First-principles data

[HSE06 hybrid DFT] an adatom of As on free-standing monolayer 2H-MoS2 (remark: the same atoms are lower as another defect; not checked against measurements): binding energy of the free neutral atom to the sheet (positive if bound) = 0.08 eV
[r²SCAN+rVV10] an adatom of Fe on free-standing monolayer 2H-MoTe2 (remark: the same atoms are lower as another defect; not checked against measurements): binding energy of the free neutral atom to the sheet (positive if bound) = 1.67 eV
[HSE06 hybrid DFT] Cr adatom defect on a suspended 1T-PtSe2 monolayer (remark: the same atoms are lower as another defect; not checked against measurements): binding energy of the free neutral atom to the sheet (positive if bound) = 1.42 eV
[HSE06 hybrid DFT] Au adatom on a freestanding TiS3 monolayer (remark: depends on the cell's size; not checked against measurements): binding energy of the free neutral atom to the sheet (positive if bound) = 0.94 eV
[HSE06 hybrid DFT] an adatom of Cl on free-standing monolayer WS2 (2H) under 2% biaxial tension (remark: not checked against measurements): binding energy of the free neutral atom to the sheet (positive if bound) = 0.52 eV